DFT results

[hybrid DFT (HSE06)] SrCrF5 (C2/c): calculated band gap = 5.07 eV
[hybrid DFT (HSE06)] NaPdF4 (No. 14): calculated band gap = 2.58 eV